Calculated properties

Q: What does AM05 give for Cu substituting for Si (next to 2 Co and 2 Ni) in CoNi2Si6 [Immm] (1 in 24)?
A: The density of states within about 0.4 eV of the Fermi energy is 0.209 states/eV per atom.